Computed values

| crystal | symmetry | method | calculated band gap [eV] |
|---|---|---|---|
| monoclinic TlAg(SO4)2 | No. 12 | HSE | 2.49 |